[optB88-vdW//rev-vdW-DF2] conversion of adsorbed CH₃CC and adsorbed oxygen into adsorbed CH₂CC and adsorbed OH on W(110) (remark: not checked against measurements): surface reaction energy ΔE, each adsorbate in its own cell = 1.45 eV
[DFT-r2SCAN] O on N's site in a stack of monoclinic HfO2(010) between TiN(001) electrodes with 3.7 more O per nm², outermost electrode layer at interface 1, site coordinated by 5 Ti, 9.4×10¹³ cm⁻² (remark: one site in one model; not checked against measurements): formation energy at the metal gate Fermi level, chemical potentials from O₂ and N₂ molecules = -2.37 eV
[DFT-HSE06] near-interface trivalent silicon (two Si back bonds, one O back bond), Al₂O₃ on Si(001), 0.6 Å into the Si from interface 1, the upper (001) face of Si against Al2O3, total charge +1, reaction: Si-H + H in a bond of the channel → bare Si + H2 (remark: one path at one site in one model; an end point may not be fully relaxed; more than one step, with one saddle converged; the path dips below its end; this method missed its lab check): reverse barrier = 0.67 eV
[ωB97M-V/C-PCM//B3LYP-D4] the aqueous cleavage of the Si-Si bond of Si(OH)3-SiH3 (a cluster model of silicon) by NH2O⁻, 3 further explicit waters, etchant at 1 mol/L, associative path (remark: this method missed its lab check; the change with temperature is unreliable; B3LYP-D4 and ωB97M-V disagree, so the saddle may be misplaced): lg(k/s⁻¹) per bond from Eyring theory at 80 °C and c(etchant) = 1 mol/L = 6.4
[rev-vdW-DF2 on r²SCAN+rVV10 geometries] a-SiCN:H (39 at.% H, Si₃₆N₂₂C₂₈H₅₄), reaction Si-C + HF → Si-F + H-C of one molecule with one Si-C bond, attack on one representative Si center with 1 H, 1 N and 2 C neighbors, breaking its 1.85 Å bond to C with 1 H and 3 Si neighbors at 106°, 110° and 116° to that bond (remark: the same calculation in r2SCAN+rVV10 missed its lab check on reaction energies; the glass is a bond-switching model): energy change on reaction, starting from the free gas and the gas-free glass (negative when favoured) = 0.25 eV
[B2GP-PLYP-D3(BJ)//ωB97X-D3(BJ)] the gas-phase dissociative ionization e⁻ + GaMe3(OH2) → GaMe2(OH2) + CH3⁺ + 2 e⁻ (remark: not checked against measurements): thermochemical threshold at 0 K = 13.04 eV
[DFT-r2SCAN] O vacancy near the interface between monoclinic HfO₂(001) and amorphous SiO₂, HfO₂ on top, 2.2 Å into the amorphous SiO2 from interface 1, total charge 0, reaction: among the atoms of Si-Si + a free H atom, a step that breaks Si-Si and Si-O and forms Si-H (remark: one path at one site in one model; a more direct path may be much lower; not checked against measurements): energy of the transition state relative to the neutral site alone and a free H atom = -0.04 eV
[HSE06 ΔSCF] Si3N4 on Si(111), Si atom (bonded to 4 N at 1.72 to 1.79 Å; 1.3 Å into the amorphous Si3N4 from the interface) in a stack (remark: atoms' shifts narrowly missed their lab check; one small model of the interface; the frozen core made Si's shifts 12% too large in test molecules; includes this model's interface dipole): Si 2p core-level shift with respect to the mean binding energy in the silicon interior = 2.59 eV
[PBE0-D3(BJ)/SMD//B3LYP-D4] aqueous cleavage of the Ge-Ge bond of Ge(GeH3)(OH)2-GeH3 (a cluster model of germanium) by acid hydrolysis with H3O⁺, direct reaction in 1 M etchant without forming an adduct, 3 extra explicit solvent waters (remark: this method missed its lab check; probably too high, as the hydronium must stay beside the bond; ωB97M-V's barriers for Ge and SiGe are far above those from measured etch rates): Δ‡G at 25 °C (greatest increase from the reactants or any preceding local minimum) = 170.7 kJ/mol, lg(k/s⁻¹) per bond from Eyring theory at 25 °C and c(etchant) = 1 mol/L = -17.1
[transition-state theory on rev-vdW-DF2//r²SCAN+rVV10] Mo native oxide, modeled as a-MoO₃ with 4.1 OH/nm², reaction OH* + AcOH → OAc* + H2O (AcOH = acetic acid), 1.46 nm² slab cell, gas phase at 10 Pa (remark: this method missed its lab check on sticking probabilities; a lower path may exist; one patch of a glass that a learned potential made): Arrhenius activation energy Ea with the adsorbed state as initial state, T = 250 °C = 0.61 eV, log10 of the surface reaction rate constant relative to the adsorbed state, k in s⁻¹, T = 250 °C = 6.3, log10 of the reverse rate constant in s⁻¹ at 250 °C = 12.1, log10 of the reactive sticking coefficient at 250 °C = -2.3
[DFT-HSE06] alpha-TeO2 (P41212), Hf on Te's site (remark: this charge state isn't settled): shortest Hf–O separation, defect charge +3 = 2.07 Å, Hf displacement from the ideal lattice site, charge state +3 = 0.93 Å, shortest Hf–O separation, defect charge 0 = 1.93 Å, Hf displacement from the ideal lattice site, charge state 0 = 0.01 Å, shortest Hf–O separation, defect charge -2 = 1.99 Å, Hf displacement from the ideal lattice site, charge state -2 = 0.19 Å
[r²SCAN+rVV10//rev-vdW-DF2] CH₃O(a) → HCHO(a) + H(a) on CoSi(100)-Co/Si (remark: the same calculation in rev-vdW-DF2 missed its lab check; the energy of spin polarization is rev-vdW-DF2's; the slab's lower magnetic state isn't used): activation barrier relative to the adsorbed reactant = 0.72 eV
[harmonic transition-state theory on RPBE//rev-vdW-DF2] RhH(PF₃)₃(a) → Rh(PF₃)₃(a) + H(a) on RhAl(110)-Al/Rh: lg(k_fwd/s⁻¹) at 200 °C = 12.3, lg(k_fwd/s⁻¹) at 300 °C = 12.5, lg(k_fwd/s⁻¹) at 400 °C = 12.6, log10 of the reverse rate constant in s⁻¹ at 300 °C, per site at unit coverages = 9.9
[DFT-PBEsol] monolayer MoTe₂ with an adsorbed Cu_5 cluster, most stable configuration found, no reaction with the surface (remark: the same calculation in r2SCAN+rVV10 missed its lab check; the program warned about an electronic state): island binding energy per atom with respect to well-separated adatoms (> 0 if bound) = 0.76 eV, energy required to detach a single atom from the cluster onto the bare surface as an isolated adatom = 1.17 eV, ΔE per atom relative to bulk metal = 1.57 eV, Eb/n relative to isolated gas-phase atoms (positive = bound) = 2.51 eV, reaction energy for dissociation into adsorbed fragments of 3 and 2 atoms = 1.54 eV
[CCSD(T)//ωB97X-D3(BJ)] gaseous CF3SH, name: trifluoromethanethiol: ionisation energy (vertical) = 11.00 eV, AIE = 10.69 eV
[HSE06 ΔSCF on r²SCAN geometries] non-crystalline InGaZnO₄, Ga atom (neighbours O at 1.89, 1.94, 1.97 and 2.00 Å; H at 1.59 Å; nearest metal Ga at 2.79 Å; 1.59 Å from the defect) at interstitial H (charge -1; as H on metal; nearest metals Ga at 1.6 Å, Zn at 1.8 Å, Ga at 2.9 Å, In at 3.0 Å and Ga at 3.2 Å) (remark: not checked against measurements; a learned potential made the glass; usually not the lowest form at this charge; without the cell's charged background, about 0.2 eV higher per unit of positive charge): ΔBE(Ga 2p) relative to the Ga mean in the defect-free film = -0.14 eV